AuScZr$_2$O$_6$ in Pmm2 by PBEsol -> E$_{form}$ -2.7 eV atom⁻¹
Ge$_3$C$_5$ in Cm by rev-vdW-DF2 -> E$_{form}$ 1.0 eV atom⁻¹